First-principles data

MFM capacitor at V = 0 (film: Pca21 Hf$_{0.5}$Zr$_{0.5}$O$_2$ (001), both electrodes: Nb (110)), 8 cation planes thick, ordered alloy, bcc Nb strained to fit the film, abrupt single-domain model, polarization counted from cubic fluorite, polarized from bottom to top, with one O moved from the film's outermost layer into the electrode at the bottom interface, one per 79 Å², neutral cell, planes counted from the interface that the polarization points away from | r²SCAN+rVV10 (remark: not checked against measurements) | out-of-plane polar shift between the cation and anion sublattices at cation layer 2: 0.29 Å | out-of-plane polar shift between the cation and anion sublattices at cation layer 3: 0.29 Å | out-of-plane polar shift between the cation and anion sublattices at cation layer 4: 0.29 Å | out-of-plane polar shift between the cation and anion sublattices at cation layer 5: 0.29 Å | out-of-plane polar shift between the cation and anion sublattices at cation layer 6: 0.29 Å | out-of-plane polar shift between the cation and anion sublattices at cation layer 7: 0.30 Å
a shorted capacitor of polar (Pca21) Hf0.5Zr0.5O2 (001) between Zr(0001) electrodes, 8 cation planes thick, ordered alloy, hcp Zr strained to fit the film, abrupt single-domain model, polarization counted from cubic fluorite, polarized from bottom to top, with one O moved from the film's outermost layer into the electrode at the top interface, one per 79 Å², neutral cell, planes counted from the interface that the polarization points away from | r²SCAN+rVV10 (remark: not checked against measurements; the electrode is strained by up to 6.6%; an electrode reconstructed) | out-of-plane polar shift between the cation and anion sublattices at cation layer 2: 0.31 Å | out-of-plane polar shift between the cation and anion sublattices at cation layer 3: 0.31 Å | out-of-plane polar shift between the cation and anion sublattices at cation layer 4: 0.31 Å | out-of-plane polar shift between the cation and anion sublattices at cation layer 5: 0.31 Å | out-of-plane polar shift between the cation and anion sublattices at cation layer 6: 0.32 Å | out-of-plane polar shift between the cation and anion sublattices at cation layer 7: 0.32 Å